DFT results

According to HSE06, SrLaBiZrO<sub>6</sub> (R3) has a ΔE<sub>mix</sub> vs. R3 SrBi<sub>2</sub>ZrO<sub>6</sub> and R3 SrLa<sub>2</sub>ZrO<sub>6</sub> of -10.06 meV/atom.